rhombohedral Nb7 Rh1 in R-3m, rhombohedral was studied in DFT (r2SCAN), where its shear elastic modulus equals 64 GPa and its tensile modulus equals 173 GPa.

trigonal Cr1 O8 Re2 in P-3m1, trigonal was studied in DFT (r2SCAN), where its shear elastic modulus equals 20 GPa and its tensile modulus equals 50 GPa.

Within DFT (r2SCAN), Hf5Ge2Si2 in Pnma is found to have a shear elastic modulus of 84 GPa and a tensile modulus of 210 GPa.

Within DFT (r2SCAN), hexagonal Mn1 Sc1 Si1 in P-62m, hexagonal is found to have a shear elastic modulus of 75 GPa and a tensile modulus of 178 GPa.